Relaxed structures from a DFT study of W on Zn's site in MgZn7Se8 (F-43m)

They can include metastable forms and reference structures, such as a clean host or a free molecule. Learned potentials proposed many of the starting structures, and made any amorphous part.

A periodic cell (Mg8Se64WZn55), relaxed in r2SCAN with forces of up to 0.12 eV/Å left:
128
Lattice="-11.4043 0 11.4043 0 11.4043 11.4043 -11.4043 11.4043 0" pbc="T T T"
Zn -2.848 0.005 2.848
Zn -5.702 2.854 2.849
Zn -8.552 5.705 2.848
Zn -11.402 8.558 2.849
Se -4.275 4.276 4.276
Se -7.128 7.129 4.275
Se -9.977 9.982 4.276
Se -12.826 12.83 4.276
Mg -5.7 -0.001 5.702
Zn -8.553 2.852 5.701
Zn -2.848 2.854 5.702
Mg -11.403 5.702 5.7
Zn -5.702 5.704 5.702
Zn -14.248 8.561 5.692
Zn -8.552 8.558 5.702
Zn -11.405 11.405 5.704
Zn -8.559 14.249 5.699
Mg -11.401 17.105 5.704
Se -7.127 4.276 7.128
Se -4.275 7.129 7.128
Se -12.834 9.975 7.126
Se -9.977 12.831 7.128
Se -9.943 7.164 7.159
Se -7.162 9.946 7.163
Se -15.645 12.866 7.16
Se -12.863 15.647 7.164
Zn -8.553 0.003 8.552
Zn -11.404 2.854 8.552
Zn -5.701 2.852 8.554
Zn -14.242 5.693 8.564
Zn -8.553 5.705 8.553
Zn -2.848 5.705 8.553
Zn -17.115 8.564 8.56
Zn -11.402 8.554 8.551
Zn -5.701 8.557 8.553
Zn -14.257 11.408 8.553
Zn -8.552 11.405 8.552
Zn -5.695 14.247 8.562
Zn -11.405 14.259 8.553
Zn -8.558 17.112 8.558
Se -7.158 7.163 9.945
Se -9.942 9.944 9.942
Se -12.864 12.866 9.944
Se -15.643 15.648 9.942
Se -9.977 4.276 9.978
Se -12.83 7.133 9.978
Se -15.681 9.977 9.976
Se -4.275 9.981 9.978
Se -18.531 12.83 9.979
Se -7.127 12.831 9.978
Se -9.976 15.686 9.977
Se -12.827 18.533 9.979
Mg -11.402 -0.001 11.403
Zn -14.254 2.853 11.403
Zn -8.552 2.853 11.404
Zn -11.404 5.702 11.404
Zn -19.956 8.556 11.403
Zn -14.257 8.555 11.405
Zn -8.551 8.554 11.402
Zn -2.849 8.558 11.402
Zn -17.106 11.406 11.404
Mg -11.404 11.404 11.404
Zn -5.703 11.404 11.406
Zn -14.256 14.258 11.404
Zn -8.553 14.26 11.405
Mg -17.103 17.106 11.405
Zn -11.406 17.106 11.406
Se -12.828 4.277 12.83
Se -9.977 7.133 12.832
Se -18.531 9.98 12.829
Se -7.127 9.974 12.835
Se -15.68 12.831 12.831
Se -4.275 12.831 12.827
Se -12.834 15.686 12.834
Se -9.978 18.533 12.827
Se -15.647 7.163 12.862
Se -12.866 9.943 12.864
Se -21.348 12.865 12.862
Se -9.943 12.867 12.863
Se -18.565 15.646 12.858
Se -7.163 15.647 12.863
Se -15.643 18.569 12.854
Se -12.863 21.35 12.864
Zn -8.565 5.691 14.242
Zn -5.69 8.562 14.247
Zn -17.112 14.249 14.247
Zn -11.403 2.853 14.255
Zn -14.255 5.705 14.255
Zn -17.106 8.556 14.254
Zn -11.408 8.556 14.255
Zn -19.955 11.409 14.256
Zn -14.256 11.405 14.254
Zn -8.553 11.408 14.256
Zn -11.404 14.258 14.255
Zn -14.252 17.115 14.252
Se -12.861 7.162 15.648
Se -15.644 9.947 15.645
Se -18.564 12.862 15.649
Se -7.159 12.865 15.646
Se -21.351 15.646 15.647
Se -9.942 15.648 15.643
Se -12.855 18.568 15.645
Se -15.642 21.358 15.643
Se -9.976 9.975 15.679
Se -12.831 12.831 15.679
Se -15.693 15.685 15.694
Se -18.533 18.526 15.681
Zn -14.254 8.556 17.106
Zn -8.561 8.564 17.115
Mg -17.106 11.406 17.106
Zn -11.404 11.406 17.105
Zn -14.246 14.249 17.112
W -17.108 17.104 17.107
Se -12.829 9.981 18.531
Se -9.979 12.83 18.531
Se -18.515 15.69 18.52
Se -15.684 18.522 18.531
Se -15.647 12.861 18.564
Se -12.858 15.647 18.565
Se -21.354 18.567 18.566
Se -18.567 21.356 18.567
Zn -11.403 8.556 19.956
Zn -14.255 11.408 19.956
Se -12.861 12.865 21.349
Se -21.346 21.35 21.346
Se -15.645 15.647 21.352
Se -18.565 18.567 21.353
Mg -17.106 17.106 22.806

A periodic cell (Mg8Se64WZn55, charge +1, atomic moments summing to 2.5 μB), relaxed in r2SCAN:
128
Lattice="-11.4043 0 11.4043 0 11.4043 11.4043 -11.4043 11.4043 0" pbc="T T T"
Zn -2.838 2.848 0.009
Mg -5.704 5.698 0.02
Zn -8.558 8.565 0.007
Zn -2.831 0.023 2.834
Zn -11.389 8.57 2.838
Zn -8.558 11.4 2.843
Zn -5.703 2.853 2.858
Zn -8.553 5.704 2.858
Zn -2.856 5.703 2.858
Zn -5.704 8.55 2.857
Se -4.277 4.274 4.279
Se -7.129 7.127 4.279
Se -9.972 9.979 4.278
Se -12.826 12.838 4.278
Mg -5.699 0.011 5.7
Zn -8.55 2.855 5.705
Zn -2.857 2.853 5.704
Mg -11.393 5.703 5.701
Zn -5.704 5.702 5.705
Mg -0.017 5.699 5.706
Zn -8.554 8.55 5.704
Zn -14.222 8.594 5.652
Zn -2.855 8.55 5.706
Zn -11.419 11.391 5.691
Mg -5.703 11.384 5.707
Zn -8.631 14.174 5.662
Se -7.129 4.275 7.131
Se -4.277 7.127 7.131
Se -12.837 9.972 7.135
Se -10.006 12.803 7.145
Se -9.946 7.159 7.163
Se -7.164 9.938 7.165
Se -15.649 12.863 7.164
Se -12.87 15.646 7.164
Zn -8.56 0.012 8.561
Zn -11.399 2.849 8.56
Zn -5.703 2.855 8.551
Zn -14.242 5.682 8.566
Zn -8.551 5.704 8.552
Zn -2.856 5.705 8.554
Zn -11.402 8.548 8.551
Zn -17.134 8.578 8.572
Zn -5.702 8.55 8.555
Zn -14.262 11.411 8.553
Zn -8.556 11.382 8.559
Zn -2.838 11.398 8.561
Zn -11.43 14.255 8.56
Zn -8.627 17.145 8.631
Zn -5.644 14.156 8.654
Se -7.162 7.16 9.947
Se -15.648 15.645 9.946
Se -9.976 4.277 9.978
Se -12.842 7.126 9.975
Se -9.954 9.934 9.954
Se -15.682 9.968 9.976
Se -4.274 9.979 9.974
Se -18.531 12.832 9.979
Se -7.144 12.796 10.016
Se -12.873 12.855 9.958
Se -10.004 15.667 10.007
Se -12.827 18.532 9.972
Mg -11.398 0.003 11.402
Zn -8.559 2.849 11.399
Zn -11.405 5.694 11.406
Mg -5.699 5.704 11.393
Zn -14.26 8.55 11.416
Zn -8.55 8.549 11.402
Zn -2.833 8.571 11.387
Zn -17.117 11.406 11.406
Mg -11.408 11.398 11.41
Zn -5.686 11.39 11.422
Zn -14.262 14.261 11.402
Zn -8.558 14.253 11.432
Zn -11.42 17.123 11.422
Se -12.831 4.279 12.837
Se -9.973 7.128 12.842
Se -18.53 9.975 12.834
Se -7.135 9.979 12.832
Se -15.682 12.832 12.841
Se -4.274 12.837 12.831
Se -12.839 15.678 12.842
Se -9.972 18.533 12.832
Se -15.639 18.575 12.839
Se -15.649 7.16 12.868
Se -12.867 9.941 12.87
Se -21.347 12.866 12.864
Se -9.957 12.856 12.875
Se -7.163 15.646 12.872
Se -18.563 15.651 12.859
Se -12.856 21.356 12.858
Zn -11.407 2.851 14.248
Zn -8.562 5.685 14.239
Zn -5.647 8.607 14.207
Zn -17.134 14.238 14.235
Zn -14.229 17.157 14.226
Zn -11.414 8.551 14.263
Zn -14.259 11.397 14.263
Zn -8.552 11.412 14.263
Zn -11.401 14.26 14.264
Se -15.647 9.941 15.65
Se -12.843 18.572 15.643
Se -15.635 21.378 15.637
Se -12.866 7.16 15.652
Se -9.974 9.97 15.684
Se -12.839 12.834 15.686
Se -18.56 12.854 15.653
Se -7.162 12.863 15.651
Se -9.944 15.646 15.65
Se -21.348 15.654 15.653
Se -15.699 15.738 15.696
Se -18.454 18.549 15.676
Zn -8.566 8.578 17.131
Zn -11.404 11.406 17.119
Zn -14.239 14.241 17.133
W -17.234 16.994 17.221
Se -12.83 9.973 18.532
Se -9.977 12.833 18.534
Se -15.698 18.53 18.464
Se -15.646 12.851 18.563
Se -12.86 15.651 18.564
Se -21.349 18.56 18.559
Se -18.564 21.359 18.566
Se -18.625 15.533 18.666
Zn -11.407 8.563 19.962
Se -21.346 21.35 21.348
Se -12.86 12.865 21.351
Se -15.646 15.652 21.36
Se -18.56 18.561 21.357

A periodic cell (Mg8Se64WZn55, charge +3, atomic moments summing to 0.9 μB), relaxed in r2SCAN:
128
Lattice="-11.4043 0 11.4043 0 11.4043 11.4043 -11.4043 11.4043 0" pbc="T T T"
Zn -2.818 2.823 0.033
Mg -5.697 5.699 0.041
Zn -8.581 8.583 0.035
Mg -11.401 11.401 0.002
Zn -2.818 0.036 2.824
Zn -0.033 2.823 2.823
Zn -11.369 8.582 2.826
Zn -8.581 11.372 2.825
Zn -5.696 2.863 2.861
Zn -8.54 5.707 2.859
Zn -2.859 5.702 2.859
Zn -5.704 8.546 2.86
Se -4.274 4.278 4.279
Se -7.125 7.127 4.28
Se -9.973 9.974 4.287
Se -12.829 12.832 4.287
Zn -14.119 8.686 5.573
Zn -8.684 14.121 5.571
Mg -5.699 0.043 5.703
Zn -8.54 2.861 5.704
Zn -2.86 2.861 5.702
Mg -11.353 5.698 5.706
Zn -5.7 5.704 5.703
Mg -0.045 5.698 5.701
Zn -8.542 8.547 5.703
Zn -2.858 8.547 5.704
Zn -11.401 11.407 5.686
Mg -5.698 11.357 5.705
Se -7.125 4.278 7.128
Se -4.274 7.127 7.127
Se -9.932 7.162 7.166
Se -7.159 9.935 7.167
Se -12.825 9.981 7.154
Se -9.976 12.827 7.154
Se -15.645 12.873 7.165
Se -12.873 15.645 7.166
Zn -5.704 2.863 8.546
Zn -8.54 5.702 8.548
Zn -2.86 5.707 8.547
Zn -5.696 8.545 8.548
Zn -8.582 0.036 8.582
Zn -11.37 2.824 8.582
Zn -11.372 8.547 8.553
Zn -0.033 8.583 8.581
Zn -14.266 11.435 8.556
Zn -8.535 11.381 8.559
Zn -2.819 11.373 8.582
Zn -11.432 14.267 8.555
Zn -14.139 5.589 8.668
Zn -17.216 8.657 8.657
Zn -5.588 14.155 8.655
Zn -8.669 17.227 8.671
Se -7.158 7.162 9.939
Se -9.942 9.949 9.95
Se -15.644 15.646 9.937
Se -9.974 4.282 9.976
Se -12.827 7.145 9.984
Se -15.671 9.979 9.983
Se -4.277 9.974 9.976
Se -18.526 12.833 9.976
Se -7.129 12.828 9.985
Se -12.858 12.86 9.951
Se -9.976 15.665 9.985
Se -12.83 18.525 9.976
Zn -8.583 2.822 11.371
Zn -11.402 5.683 11.406
Mg -5.701 5.7 11.366
Zn -14.264 8.553 11.431
Zn -8.538 8.555 11.379
Zn -2.818 8.584 11.371
Zn -17.129 11.406 11.405
Mg -11.402 11.403 11.405
Zn -5.673 11.406 11.406
Zn -14.262 14.26 11.378
Zn -8.54 14.259 11.432
Zn -11.402 17.129 11.406
Se -12.83 4.283 12.835
Se -9.976 7.147 12.828
Se -18.526 9.974 12.835
Se -7.131 9.98 12.83
Se -15.672 12.829 12.827
Se -4.276 12.834 12.836
Se -18.571 15.642 12.826
Se -12.826 15.665 12.826
Se -9.973 18.525 12.835
Se -15.639 18.568 12.824
Se -15.645 7.163 12.872
Se -12.861 9.949 12.861
Se -21.35 12.86 12.864
Se -9.945 12.861 12.859
Se -7.159 15.646 12.873
Se -12.859 21.349 12.865
Zn -8.668 5.586 14.139
Zn -14.138 17.224 14.141
Zn -5.585 8.658 14.153
Zn -17.213 14.157 14.157
Zn -11.433 8.547 14.258
Zn -14.268 11.381 14.254
Zn -8.537 11.436 14.253
Zn -11.372 14.267 14.256
Se -12.871 7.162 15.646
Se -15.644 9.935 15.645
Se -18.565 12.821 15.648
Se -7.158 12.873 15.646
Se -21.387 15.645 15.645
Se -9.93 15.645 15.645
Se -15.639 21.39 15.646
Se -9.979 9.983 15.657
Se -12.827 12.828 15.658
Se -15.745 15.728 15.69
Se -18.445 18.475 15.714
Se -12.818 18.564 15.65
Zn -11.404 11.409 17.126
W -17.1 17.094 17.111
Zn -8.69 8.692 17.242
Zn -14.126 14.129 17.233
Se -12.83 9.975 18.524
Se -9.974 12.833 18.525
Se -18.457 15.731 18.522
Se -15.753 18.482 18.505
Se -15.641 12.822 18.568
Se -12.822 15.645 18.569
Se -21.39 18.565 18.565
Se -18.568 21.39 18.569
Se -21.348 21.349 21.35
Se -12.857 12.86 21.353
Se -15.637 15.642 21.389
Se -18.566 18.567 21.391

A periodic cell (Mg4Se32WZn27, charge +4), relaxed in HSE06 with forces of up to 0.26 eV/Å left:
64
Lattice="0 11.4043 0 -11.4043 0 0 0 0 11.4043" pbc="T T T"
Zn -8.57 2.833 0.001
Zn -2.835 2.832 0.005
Zn -0.009 5.701 0.003
Zn -8.571 8.569 0.004
Zn -5.703 11.394 0.004
Se -4.263 1.423 1.418
Se -7.149 4.255 1.418
Se -1.429 4.265 1.423
Se -9.981 7.141 1.417
Se -4.244 7.16 1.421
Se -7.139 9.974 1.423
Se -1.448 9.955 1.443
Se -9.946 1.457 1.458
Zn -5.848 2.707 2.701
Zn -8.697 5.555 2.699
Zn -2.719 5.843 2.714
Zn -5.562 8.684 2.716
Zn -2.83 0.001 2.825
Zn -0.009 2.834 2.83
Zn -11.403 8.574 2.825
Zn -8.57 11.394 2.829
Se -7.153 1.424 4.244
Se -9.979 4.252 4.244
Se -1.425 7.161 4.239
Se -4.244 9.979 4.239
Se -1.423 1.424 4.258
Se -4.345 4.335 4.34
Se -7.068 7.061 4.337
Se -9.979 9.98 4.258
Zn -8.739 2.665 5.524
Zn -2.721 8.683 5.557
W -5.68 5.734 5.677
Mg -0.002 5.709 5.691
Mg -5.696 11.402 5.691
Zn -0.009 11.395 5.697
Zn -2.704 2.705 5.847
Zn -8.696 8.697 5.845
Se -7.004 4.399 6.998
Se -9.987 1.416 7.145
Se -4.25 1.423 7.149
Se -1.423 4.255 7.145
Se -4.341 7.062 7.063
Se -9.98 7.154 7.149
Se -7.149 9.98 7.145
Se -1.429 9.975 7.133
Zn -0.006 2.832 8.566
Zn -0.01 8.569 8.566
Zn -8.571 11.397 8.566
Zn -2.834 11.393 8.566
Zn -5.529 2.664 8.736
Zn -2.707 5.556 8.691
Zn -8.737 5.873 8.732
Zn -5.848 8.696 8.691
Se -1.462 1.456 9.942
Se -9.948 9.942 9.943
Se -7.151 1.415 9.983
Se -9.987 4.254 9.982
Se -4.249 4.251 9.975
Se -1.423 7.14 9.975
Se -7.153 7.154 9.974
Se -4.264 9.98 9.975
Mg -11.397 0.007 11.393
Mg -5.695 5.709 11.4
Zn -2.83 8.574 11.399

A periodic cell (Mg4Se32WZn27, charge +3, net moment 1 μB), relaxed in HSE06 with forces of up to 0.11 eV/Å left:
64
Lattice="0 11.4043 0 -11.4043 0 0 0 0 11.4043" pbc="T T T"
Zn -2.844 2.825 0.005
Zn -8.574 8.564 0.004
Se -4.28 1.424 1.424
Se -7.158 4.246 1.423
Se -1.431 4.262 1.422
Se -9.98 7.13 1.423
Se -4.245 7.156 1.429
Se -7.135 9.971 1.422
Se -1.454 9.951 1.444
Se -9.949 1.454 1.455
Zn -8.655 5.588 2.746
Zn -5.808 2.761 2.76
Zn -0.007 2.834 2.834
Zn -2.761 5.795 2.751
Zn -5.609 8.633 2.761
Zn -0.008 8.56 2.828
Zn -8.568 11.391 2.829
Zn -2.845 11.399 2.825
Se -7.162 1.428 4.243
Se -9.973 4.245 4.246
Se -1.442 7.154 4.24
Se -4.247 9.965 4.239
Se -1.431 1.423 4.256
Se -4.343 4.307 4.292
Se -7.064 7.08 4.289
Se -9.981 9.971 4.256
Zn -8.684 2.719 5.576
Zn -2.76 8.644 5.594
W -5.687 5.714 5.684
Mg -0.003 5.704 5.691
Mg -5.7 11.401 5.691
Zn -0.011 11.391 5.693
Zn -2.743 2.734 5.814
Zn -8.669 8.661 5.815
Se -9.987 1.418 7.137
Se -7.031 4.346 7.08
Se -1.436 4.25 7.144
Se -9.974 7.149 7.15
Se -4.346 7.076 7.121
Se -7.157 9.97 7.146
Se -1.434 9.968 7.133
Se -4.249 1.427 7.151
Zn -5.598 2.752 8.642
Zn -0.011 2.834 8.56
Zn -2.756 5.59 8.648
Zn -5.808 8.634 8.634
Zn -0.009 8.557 8.564
Zn -8.57 11.399 8.565
Zn -2.846 11.389 8.567
Zn -8.667 5.808 8.658
Se -1.463 1.451 9.941
Se -9.952 9.941 9.941
Se -7.139 1.426 9.966
Se -4.247 4.241 9.968
Se -9.983 4.259 9.969
Se -1.43 7.132 9.972
Se -7.164 7.154 9.967
Se -4.278 9.971 9.97
Mg -11.401 0.003 11.394
Zn -8.571 2.829 11.395
Mg -5.7 5.703 11.397
Zn -0.006 5.695 11.401
Zn -2.841 8.568 11.398
Zn -5.71 11.399 11.399

A periodic cell (Mg4Se32WZn27, charge +2, net moment 2 μB), relaxed in HSE06:
64
Lattice="0 11.4043 0 -11.4043 0 0 0 0 11.4043" pbc="T T T"
Zn -2.844 2.838 0.001
Zn -8.565 8.559 0.001
Se -4.272 1.426 1.424
Se -7.154 4.249 1.434
Se -1.427 4.27 1.422
Se -9.977 7.132 1.423
Se -4.246 7.158 1.44
Se -7.134 9.977 1.422
Se -1.452 9.951 1.448
Se -9.947 1.457 1.454
Zn -5.776 2.786 2.785
Zn -0.006 2.839 2.839
Zn -8.618 5.628 2.785
Zn -2.792 5.763 2.787
Zn -5.641 8.612 2.787
Zn -0.003 8.56 2.838
Zn -8.564 11.398 2.839
Zn -2.844 11.401 2.838
Se -7.16 1.44 4.243
Se -9.964 4.244 4.243
Se -1.445 7.157 4.241
Se -4.247 9.959 4.241
Se -1.429 1.427 4.266
Se -4.291 4.282 4.286
Se -7.121 7.113 4.286
Se -9.977 9.975 4.266
Zn -8.615 2.788 5.631
Zn -2.792 8.611 5.636
Mg -5.698 0.002 5.694
Zn 0 0 5.698
Mg -11.403 5.705 5.694
W -5.688 5.716 5.684
Zn -2.79 2.786 5.771
Zn -8.618 8.614 5.77
Se -9.975 1.429 7.13
Se -1.439 4.249 7.15
Se -7.096 4.308 7.091
Se -4.29 7.113 7.117
Se -7.154 9.965 7.149
Se -1.427 9.977 7.128
Se -4.248 1.44 7.155
Se -9.964 7.156 7.155
Zn -8.563 -0.001 8.557
Zn -5.637 2.789 8.611
Zn 0 2.84 8.558
Zn -2.789 5.628 8.614
Zn -8.615 5.767 8.61
Zn -5.776 8.614 8.614
Zn -0.006 8.56 8.559
Zn -2.844 11.398 8.559
Se -1.458 1.456 9.942
Se -9.947 9.946 9.942
Se -7.135 1.429 9.97
Se -4.248 4.244 9.96
Se -9.975 4.268 9.97
Se -1.428 7.132 9.972
Se -7.16 7.155 9.96
Se -4.271 9.975 9.972
Mg -11.4 0.004 11.396
Zn -5.704 0 11.4
Zn -8.563 2.841 11.4
Mg -5.698 5.706 11.399
Zn 0 5.699 11.4
Zn -2.843 8.561 11.402

A periodic cell (Mg4Se32WZn27, charge +1, net moment 3 μB), relaxed in HSE06:
64
Lattice="0 11.4043 0 -11.4043 0 0 0 0 11.4043" pbc="T T T"
Zn -8.557 2.847 0.008
Zn -0.007 5.707 0.003
Zn -5.697 11.397 0.003
Se -4.275 1.44 1.425
Se -7.148 4.256 1.444
Se -1.424 4.277 1.419
Se -9.964 7.128 1.425
Se -4.238 7.166 1.427
Se -7.127 9.979 1.419
Se -1.447 9.956 1.444
Se -9.948 1.456 1.459
Zn -8.547 0 2.844
Zn -2.841 0.011 2.835
Zn -5.724 2.842 2.83
Zn 0.001 2.856 2.844
Zn -8.562 5.679 2.83
Zn -2.812 5.752 2.805
Zn -11.393 8.563 2.835
Zn -5.651 8.592 2.805
Se -7.149 1.457 4.243
Se -9.947 4.255 4.243
Se -1.434 7.164 4.233
Se -4.24 9.97 4.233
Se -1.43 1.442 4.269
Se -4.271 4.345 4.264
Se -7.058 7.133 4.264
Se -9.962 9.973 4.269
Zn -2.815 8.589 5.644
Mg -5.696 0.003 5.691
Zn -8.624 2.779 5.658
Zn -2.837 2.844 5.719
Mg -11.401 5.707 5.691
Zn -8.56 8.567 5.719
Zn -0.006 11.397 5.688
W -5.796 5.607 5.789
Se -9.996 1.408 7.135
Se -4.248 1.457 7.145
Se -1.448 4.256 7.143
Se -4.273 7.131 7.055
Se -9.947 7.155 7.145
Se -7.148 9.956 7.144
Se -1.425 9.978 7.119
Se -7.234 4.169 7.234
Zn -2.849 -0.001 8.542
Zn -0.001 8.555 8.542
Zn -5.662 2.777 8.625
Zn -0.012 2.847 8.551
Zn -8.627 5.742 8.625
Zn -2.836 5.678 8.558
Zn -5.725 8.567 8.559
Zn -8.557 11.392 8.552
Se -1.464 1.456 9.942
Se -4.248 4.254 9.945
Se -7.15 7.156 9.945
Se -9.947 9.94 9.942
Se -7.142 1.407 9.993
Se -9.996 4.261 9.993
Se -1.43 7.128 9.96
Se -4.276 9.974 9.96
Mg -11.397 0.007 11.392
Zn -2.849 2.854 11.399
Mg -5.696 5.708 11.399
Zn -8.549 8.555 11.4
Zn -2.839 8.564 11.388

A periodic cell (Mg4Se32WZn27), relaxed in HSE06:
64
Lattice="0 11.4043 0 -11.4043 0 0 0 0 11.4043" pbc="T T T"
Zn -8.553 2.851 0.003
Se -4.279 1.423 1.419
Se -7.153 4.25 1.444
Se -1.426 4.269 1.422
Se -9.981 7.125 1.418
Se -4.245 7.159 1.448
Se -7.135 9.979 1.421
Se -1.451 9.953 1.446
Se -9.948 1.456 1.453
Zn -5.705 2.844 2.837
Zn -8.561 5.697 2.837
Zn -2.839 5.704 2.835
Zn -5.7 8.565 2.835
Zn -0.004 8.551 2.845
Zn -2.853 11.4 2.846
Zn -8.555 0 2.852
Zn 0.001 2.849 2.852
Se -7.158 1.454 4.241
Se -9.95 4.246 4.242
Se -1.45 7.157 4.242
Se -4.247 9.954 4.241
Se -1.424 1.424 4.272
Se -4.277 4.281 4.271
Se -7.123 7.127 4.27
Se -9.98 9.979 4.272
Mg -5.699 0.007 5.695
Zn -8.569 2.834 5.696
Zn -2.842 2.845 5.699
Mg -11.397 5.705 5.696
W -5.705 5.7 5.699
Zn -8.559 8.562 5.698
Zn -2.84 8.564 5.694
Zn -0.003 11.401 5.698
Se -9.981 1.422 7.128
Se -7.135 4.269 7.13
Se -1.448 4.25 7.149
Se -4.276 7.127 7.117
Se -7.153 9.955 7.148
Se -1.425 9.979 7.127
Se -4.246 1.455 7.155
Se -9.949 7.159 7.155
Zn -0.006 2.85 8.547
Zn -8.553 11.396 8.546
Zn -2.856 0 8.55
Zn -5.701 2.835 8.567
Zn -8.569 5.702 8.566
Zn -2.842 5.698 8.555
Zn 0.001 8.547 8.55
Zn -5.705 8.56 8.554
Se -1.457 1.456 9.944
Se -4.247 4.246 9.947
Se -7.158 7.157 9.947
Se -9.947 9.946 9.944
Se -7.136 1.423 9.976
Se -9.98 4.268 9.976
Se -1.422 7.125 9.976
Se -4.279 9.981 9.975
Mg -11.398 0.004 11.395
Zn -2.857 2.848 11.399
Mg -5.699 5.705 11.398
Zn -0.003 5.696 11.402
Zn -8.555 8.546 11.399
Zn -2.851 8.553 11.402
Zn -5.707 11.401 11.402

A periodic cell (Mg4Se32WZn27, net moment 4 μB), relaxed in HSE06:
64
Lattice="0 11.4043 0 -11.4043 0 0 0 0 11.4043" pbc="T T T"
Zn -2.854 2.84 0.003
Zn -0.004 5.695 -0.001
Zn -5.702 11.4 0
Se -4.28 1.426 1.431
Se -7.158 4.243 1.438
Se -1.417 4.265 1.412
Se -9.996 7.142 1.399
Se -4.24 7.168 1.437
Se -7.134 9.989 1.414
Se -1.453 9.962 1.448
Se -9.952 1.454 1.454
Zn -8.548 0.008 2.848
Zn -0.008 2.84 2.849
Zn -5.703 2.868 2.85
Zn -8.604 5.675 2.799
Zn -2.815 5.731 2.811
Zn -11.403 8.564 2.839
Zn -5.698 8.562 2.826
Zn -2.857 11.397 2.852
Se -7.155 1.471 4.245
Se -9.96 4.24 4.238
Se -4.247 4.332 4.242
Se -7.175 7.124 4.171
Se -1.442 7.168 4.235
Se -4.249 9.938 4.244
Se -1.436 1.426 4.275
Se -9.972 9.984 4.267
Mg -5.699 0.004 5.695
Zn -8.586 2.835 5.698
Zn -2.854 2.868 5.698
Mg -11.402 5.706 5.695
W -5.747 5.71 5.741
Zn -8.556 8.543 5.68
Zn -2.831 8.561 5.694
Zn -0.005 11.4 5.697
Se -9.986 1.404 7.129
Se -7.145 9.928 7.14
Se -1.419 9.99 7.129
Se -4.25 1.471 7.15
Se -7.212 4.217 7.207
Se -1.443 4.243 7.154
Se -4.176 7.123 7.169
Se -9.946 7.161 7.151
Zn -2.853 0.008 8.543
Zn -0.001 2.835 8.548
Zn -11.402 8.557 8.547
Zn -8.546 11.384 8.541
Zn -5.703 2.836 8.581
Zn -8.6 5.709 8.595
Zn -2.804 5.676 8.599
Zn -5.685 8.543 8.551
Se -1.458 1.454 9.947
Se -7.156 7.16 9.941
Se -9.944 9.947 9.94
Se -7.134 1.404 9.981
Se -4.243 4.24 9.955
Se -9.995 4.256 9.991
Se -1.404 7.142 9.991
Se -4.272 9.984 9.967
Mg -11.398 0.002 11.393
Zn -8.553 2.836 11.401
Mg -5.699 5.706 11.398
Zn -8.552 8.557 11.397
Zn -2.844 8.564 11.398

A periodic cell (Mg4Se32WZn27, charge -1, net moment 1 μB), relaxed in HSE06:
64
Lattice="0 11.4043 0 -11.4043 0 0 0 0 11.4043" pbc="T T T"
Zn -8.549 2.854 0.006
Zn -0.01 5.691 0.005
Zn -5.712 11.393 0.005
Se -4.276 1.422 1.413
Se -7.152 4.252 1.446
Se -1.42 4.26 1.415
Se -9.982 7.127 1.413
Se -4.24 7.164 1.444
Se -7.144 9.984 1.415
Se -1.446 9.958 1.442
Se -9.949 1.455 1.451
Zn -2.851 0.002 2.844
Zn -2.848 5.693 2.843
Zn -11.402 8.552 2.844
Zn -5.711 8.556 2.844
Zn -8.552 0.006 2.852
Zn -11.398 2.852 2.852
Zn -5.662 2.879 2.854
Zn -8.525 5.742 2.854
Se -7.148 1.463 4.23
Se -9.941 4.256 4.23
Se -1.446 7.161 4.236
Se -4.243 9.958 4.236
Se -1.42 1.424 4.27
Se -4.296 4.34 4.29
Se -7.064 7.108 4.29
Se -9.98 9.984 4.27
Mg -5.696 0.008 5.691
Zn -8.585 2.819 5.688
Zn -2.859 2.881 5.658
Mg -11.396 5.708 5.691
Zn -8.523 8.545 5.658
Zn -2.849 8.555 5.703
Zn -0.011 11.393 5.701
W -5.796 5.608 5.79
Se -9.994 1.41 7.13
Se -4.234 1.464 7.145
Se -1.449 4.252 7.146
Se -4.296 7.108 7.058
Se -9.94 7.169 7.145
Se -7.151 9.954 7.146
Se -1.421 9.983 7.136
Se -7.221 4.182 7.219
Zn -2.856 0.005 8.547
Zn -0.008 2.853 8.543
Zn -2.86 5.741 8.519
Zn -11.399 8.547 8.547
Zn -5.663 8.544 8.519
Zn -8.55 11.395 8.543
Zn -5.692 2.819 8.584
Zn -8.585 5.712 8.584
Se -1.455 1.456 9.944
Se -4.235 4.257 9.938
Se -7.147 7.169 9.938
Se -9.948 9.949 9.943
Se -7.139 1.411 9.989
Se -9.993 4.264 9.989
Se -1.419 7.127 9.977
Se -4.277 9.984 9.977
Mg -11.399 0.004 11.394
Zn -2.856 2.85 11.393
Mg -5.695 5.708 11.397
Zn -8.553 8.547 11.393
Zn -2.849 8.554 11.397
